Computed values

Co₅RhTi₂ (I4/mmm, #139), Mn_Co center (next to 8 Co and 4 Ti), 1-in-20 replacement by PET-OMat-S (machine-learned potential) → substitutional energy 0.20 eV
MgYAl4, (100) film, about 9 Å thick ({11-20} on the underlying hexagonal axes) by BLYP → WF 3.33 eV
Fe5GaP (P4/mmm), Mn substituting for Fe (12-fold site), 1 in 20 by DFT (r2SCAN) → a 3.644 angstrom, c-axis lattice parameter 6.476 angstrom, mean dopant–neighbour distance over the 12 closest atoms 2.595 angstrom, change in average atomic volume -0.108 %
FeCo2Pt5Ni2 (P2/m), (110) surface, 4.6 Å film by PBEsol+DMFT → largest persistent d-electron local moment in the paramagnet 2.904 Bohr magnetons, highest instantaneous on-site magnetic moment of the d electrons 3.041 Bohr magnetons
S₃Sn₂Tl₂ (C2/c, #15), In_Sn center, 1-in-8 replacement by DFT (r2SCAN) → M_tot per cell 1 Bohr magnetons, highest spin moment of any atom 0.193 Bohr magnetons
chalcopyrite MgSiP2 (I-42d) by DFT-LDA → ΔHf -0.43 eV per atom
As₁₀Te₃ (R3̄m, #166), As_Te× center (3-fold site), As-rich limit, 52-atom supercell by r2SCAN+D3(BJ) → formation energy -0.13 eV
AsBiSe₃ (R3m, #160), freestanding sheet, 1L by DFT (r2SCAN) → electron affinity χ 4.90 eV
Al₂Mo₅Ti (R3̄m, #166), Ga_Al center, 1-in-8 replacement by DFT (PBEsol) → substitutional energy 0.16 eV
(101̄0)-oriented AgGdMg surface (P6̄2m, #189), 13.2-Å-thick slab by DFT (PBEsol) (remark: not the ground state) → net spin moment 2.50 μ_B/atom
Si₁₀TiW₄ (I4/mmm, #139), Cr_W center (site 1 of 2), with 12.5% chromium by DFT (PBEsol) → density of states within about 0.4 eV of the Fermi energy 0.217 states/eV per atom
Na3Mn2SbO6 (C2/m), neutral Sb vacancy, 48-atom cell by DFT-LDA → M_tot per cell 1 Bohr magnetons, highest spin moment of any atom 4.729 Bohr magnetons
(100)-oriented BaPd₂Sn₂ surface (P4/nmm, #129), 9.5-Å-thick slab by DFT (r2SCAN) → surface energy σ 0.78 J/m2
BaO₈P₂Se (C2/m, #12) by BLYP+D3 → ΔHf -1.98 eV per atom
WCoGe2Si2 (P4/mmm), neutral Ge vacancy, 24-atom cell, from the pure elements by DFT (PBEsol) → formation energy -0.69 eV
(100)-oriented As₅GaIn₄ surface (I4̄, #82), 14.2-Å-thick slab by DFT (r2SCAN) → ionisation energy 4.80 eV
Ti2CrCN2 (I4mm) by r2SCAN+rVV10 (remark: not the ground state) → density of states within about 0.4 eV of the Fermi energy 0.242 states/eV per atom, spin polarization P close to the Fermi level -25.53 %, highest spin moment of any atom 2.391 Bohr magnetons
Hf₁₀PtSb₅ (C2, #5), Vac_Sb× center (next to 10 Hf), relative to the pure elements, supercell of 32 atoms by DFT (PBEsol) → formation energy 4.05 eV
(010)-oriented Ca₂O₄V surface (Pbam, #55), 9.2-Å-thick slab by r2SCAN+D3(BJ)-ATM → electron affinity χ 1.75 eV
stannite-type CoCu₂Se₄Sn, Hg_Cu center, 1-in-8 replacement by r2SCAN+rVV10 (remark: doubtful) → M_tot per cell 0.000 Bohr magnetons, highest spin moment of any atom 2.255 Bohr magnetons
(100)-oriented CuFePd₃ surface (Cmcm, #63), 3.9-Å-thick slab by DFT (r2SCAN) → nearest-neighbor distance averaged over all atoms 2.512 angstrom, film thickness measured between the outermost atomic centers 2.167 angstrom, shortest interatomic distance 2.452 angstrom
ZrPd2Cu (Pmmn), (100) surface, 6.8 Å film by DFT (r2SCAN) → density of states within about 0.2 eV of the Fermi energy 0.315 states/eV per atom
V-phase AlSc₂Si₂ by DFT (r2SCAN) → a 6.574 angstrom, c-axis lattice parameter 4.010 angstrom
(110)-oriented HfMnRhTi surface (P4mm, #99), 8.7-Å-thick slab by DFT (PBEsol) (remark: doubtful) → spin polarization P close to the Fermi level -51.73 %
C₂NNbTi₂ (I4mm, #107) by DFT (PBEsol) → ΔHf -1.16 eV per atom
CuO₄Sr (P1̄, #2) by hybrid DFT (HSE06) → ΔHf -1.07 eV per atom
Ga₂SSe (R3m, #160), freestanding sheet, 1L by rev-vdW-DF2 → directional harmonic mean hole mass ⟨1/mh*⟩⁻¹ 2.990 m_e
AlCuNb (I4mm, #107), Hᵢ× center, relative to the pure elements, supercell of 27 atoms by DFT (r2SCAN) → formation energy 0.03 eV
O₃PdTe (P2₁/m, #11), freestanding sheet, 2L by hybrid DFT (HSE06) → calculated lowest direct band-gap energy E_dir 2.776 eV, directional harmonic mean hole mass ⟨1/mh*⟩⁻¹ 1.393 m_e
(110)-oriented CrRu₄Ti₃ surface (P4/mmm, #123), 6.4-Å-thick slab by DFT (r2SCAN) → net spin moment 0.29 μ_B/atom
Ba2CaWO6 (C2/m), (010) surface, 8.8 Å film by WC → electron affinity χ 2.50 eV
La₂Sn₂Sr (P4/mbm, #127) by hybrid DFT (HSE06) → density of states within about 0.4 eV of the Fermi energy 0.548 states/eV per atom